Computed values

r2SCAN meta-GGA gives an O vacancy with added 2 H near the interface of HfO2/SiO2 on Si(001) (a-SiO2, 0.1 Å from interface 1 = upper Si(001) surface in contact with SiO2) (remark: one site in one model; not checked against measurements) an E(products) − E(reactants) for passivation by atom exchange with molecular H2, with εF at silicon midgap of -0.12 eV.
HISS predicts that a Si dangling bond (backed by three N) after H addition, near the Si3N4/GaN(1-100) interface (depth in a-Si3N4 = 5.0 Å, relative to interface 2) (remark: one site in one model; a lower structure may be missing; a form with H as a separate proton is probably lower; not checked against measurements) has a passivation energy ΔE_pass w.r.t. molecular H2 at EF − E_VBM = Eg/2 in GaN (< 0 if exothermic) of 0.23 eV.